Task: estimate the DFT (r2SCAN) result for TlS3Br (space group No. 2).
Answer: electronic band gap at the r2SCAN level without SOC 1.79 eV

Q: What does DFT (r2SCAN) give for PbWO4I (space group No. 12)?
A: The electronic band gap at the r2SCAN level without SOC is 1.31 eV.

Q: What does DFT (r2SCAN) give for LaBi3S6 (space group P21/m)?
A: The electronic band gap at the r2SCAN level without SOC is 1.67 eV.

Task: estimate the DFT (r2SCAN) result for Rb2LiSrCl5 (space group Cmc21).
Answer: electronic band gap at the r2SCAN level without SOC 5.81 eV

Task: estimate the DFT (r2SCAN) result for LiAgIn2S4 (space group No. 82).
Answer: electronic band gap at the r2SCAN level without SOC 1.75 eV

Q: What does DFT (r2SCAN) give for Cs4PdP2Se8 (space group No. 14)?
A: The electronic band gap at the r2SCAN level without SOC is 1.59 eV.

Task: estimate the DFT (r2SCAN) result for KGaGe (space group P-6m2).
Answer: electronic band gap at the r2SCAN level without SOC 0.32 eV

Q: What does DFT (r2SCAN) give for HgAu2O4 (space group No. 88)?
A: The electronic band gap at the r2SCAN level without SOC is 1.05 eV.

Q: What does DFT (r2SCAN) give for Ca2Bi2O5 (space group No. 2)?
A: The electronic band gap at the r2SCAN level without SOC is 3.09 eV.

Q: What does DFT (r2SCAN) give for C8H12I2N4Se2 (space group No. 2)?
A: The electronic band gap at the r2SCAN level without SOC is 2.36 eV.

Task: estimate the DFT (r2SCAN) result for Sr3SnSe4 (space group No. 123).
Answer: electronic band gap at the r2SCAN level without SOC 0.80 eV

Q: What does DFT (r2SCAN) give for SrYCuSe3 (space group No. 11)?
A: The electronic band gap at the r2SCAN level without SOC is 0.87 eV.